- monoclinic Sb2Te3Se2 (space group Cm, No. 8): rev-vdW-DF2 (remark: doubtful: the cell and its end members may not have kept one structure) excess enthalpy over a mechanical mixture of C2/m Sb2Te5 and C2/m Sb2Se5 19.55 meV/atom
- Sb2TeSe4 (space group C2/m): r2SCAN+D3(BJ) (remark: doubtful: the cell and its end members may not have kept one structure) excess enthalpy over a mechanical mixture of C2/m Sb2Te5 and C2/m Sb2Se5 -53.33 meV/atom